Compound  Space group  System  Theory  Remark  Result
gaseous Si(NH2)(NMe2)3  -  name: aminotris(dimethylamino)silane  binary-encounter-Bethe (BEB) theory on G0W0 levels//ωB97X-D3(BJ)  not checked against measurements  electron-impact ionisation rate coefficient for Maxwellian electrons at kT = 2 eV 1.2e-15 m³/s; electron-impact ionisation rate coefficient for Maxwellian electrons at kT = 3 eV 7.9e-15 m³/s; electron-impact ionisation rate coefficient for Maxwellian electrons at kT = 5 eV 4.6e-14 m³/s; electron-impact ionisation rate coefficient for Maxwellian electrons at kT = 10 eV 2.3e-13 m³/s
a rearranged form of bare monoclinic ZrO2(001), after adsorbing 8.4 HF per nm²  -  1.07 nm² cell  r2SCAN+rVV10  a rebuilt layer, which a real surface needn't reach; from a provisional projection  ⟨ICOHP⟩ of H–O bonds, added H bound to 1 O -9.21 eV; mean hydrogen–oxygen bond order (ICOBI) for added hydrogen bound to 1 O 0.75
NbSi2  P6222  H interstitial (H_i), p(H2) = 1 bar, compound formation neglected  DFT-r2SCAN  not checked against measurements  common logarithm of the equilibrium H-to-host atom ratio in solid solution at 100 °C -14.4; common logarithm of the equilibrium H-to-host atom ratio in solid solution at 400 °C -9.6; common logarithm of the equilibrium H-to-host atom ratio in solid solution at 800 °C -7.4
Si-H bond of Si(SiH3)2(OH)-H, a cluster model of Si, cleaved in water by OH⁻ with N(CH3)4⁺  -  associative mechanism, 3 additional explicit waters, preformed etchant complex at 1 mol/L  B3LYP-D4/C-PCM  this method missed its lab check; rough, as its top isn't a saddle  increase in Gibbs energy at 25 °C across the pair of points setting the barrier in ωB97M-V 71.6 kJ/mol